an extra Br atom in amorphous Ta2N, in one cell, at the highest saddle of the easiest endless path, with nearby atoms Ta 2.47, Ta 2.51, Ta 2.52, Ta 2.56, Ta 2.58, Ta 2.76 Å away by r2SCAN meta-GGA (remark: a learned potential made the glass) → net Bader charge of the bromine atom -0.97 e, approximate partial volume of Br 26.6 Å³, maximum host-atom displacement d_max (found for tantalum) 0.92 Å